DFT results

* monoclinic HfO2 in P21/c, P on O's site, charge 0, spin 1/2, on the O site with 3 Hf at a mean 2.08 Å, about C1 symmetry, nucleus: O with 3 Hf at 2.02 to 2.25 Å, 2.63 Å from the atom with the most spin: r2SCAN on HSE06 geometries (remark: this charge is never the stable one) quadrupole coupling eQVzz/h of ¹⁷O 0.59 MHz, net spin on the atom (in its Voronoi cell) 0.064 electrons